Computed values

With PBEsol, we obtain for La$_5$YIn$_6$ (Immm) a formation energy per atom of -0.53 eV per atom.
With HSE06, we obtain for MgPb$_2$S$_3$ (Immm) a formation energy per atom of -0.84 eV per atom.
Calculations on a (100)-cut slab of Hf$_2$IrSi$_2$ (~8 Å thick, indexed on the ordered crystal's axes, outermost Ir replaced by Ni) with r²SCAN yield an electronic density of states near the Fermi level (within about 0.2 eV) of 0.748 states/eV per atom.
Calculations on the (010) surface of K$_2$AuAgO$_4$ (Amm2) (6.4 Å thick film) with LDA yield an electron affinity χ of 4.02 eV.
With PBEsol, we obtain for Al$_3$As$_2$Sb (Pmn2$_1$) an electron effective mass m* of 0.33 m₀.
With HISS+SOC, we obtain for BiAlO$_3$ (Pcca) a theoretical minimum direct energy gap of 3.892 eV.
Calculations on the (11$\bar{2}$0) surface of Ga$_4$AlP$_3$As$_2$ (R3m) (3.9 Å thick film) with TM yield an electron affinity χ of 3.68 eV.
Calculations on an Au dopant on a Hg site (AuHg) in Ag2 Hg1 S1 Se3 Sn1 (Cm, No. 8) (substitution level 1/4) with PBEsol yield an energy of substitution of 0.87 eV.
With r2SCAN+SOC, we obtain for the (100) surface of ordered Zr$_{0.5}$Ti$_{0.5}$Sb (P2$_1$) (11.0 Å thick film) a surface formation energy of 1.10 J/m².
With SevenNet-0 (machine-learned potential), we obtain for AgAuCd$_4$Ga$_2$O$_8$ (C2) a volume of 15.7 Å^3/atom.
Calculations on the (001) surface of ScCr2Te4 (C2/m) (6.1 Å film) with PBEsol yield a surface formation energy of 0.78 J/m².
Calculations on the (110) surface of Lu$_2$Ge$_2$O$_7$ (C2/m) (5.4 Å thick film) with HLE16 yield a theoretical E$_{gap}$ of 4.63 eV.